First-principles data

formula	space group	case	theory	remark	result
K2Na2PoTe	#99	1:1 superlattice	DFT-HSE06	-	density 3.501 g cm⁻³; mean NN distance 3.302 Å; cell length a 5.098 Å; unit-cell edge length c 8.411 Å; mean separation ⟨d⟩ between polonium and its 9 closest neighbors 3.494 Å; mean separation ⟨d⟩ between tellurium and its 9 closest neighbors 3.460 Å
Co2AlSi2	#164	-	SevenNet-l3i5 (machine-learned potential)	-	atomic volume 12.4 A^3/atom
ZnInPO	Pmc21	-	DFT-HSE06	doubtful: it includes the strain energy of another functional's geometry	formation energy from the elements -0.77 eV/atom
ordered HfZr0.5Ti0.5CSi	#6	1:1 superlattice	DFT-PBEsol	-	atomic volume 14.5 A^3/atom